We ran PET-OMAD-S (machine-learned potential) on In$_{3}$Ag$_{2}$CuMg$_{6}$Ba$_{3}$ (#42) (remark: doubtful: the cell and its end members may not have kept one structure) and found that its mixing energy relative to BaMg$_{2}$AgIn and BaMg$_{2}$CuIn in the I4mm structure is 0.456 meV/atom.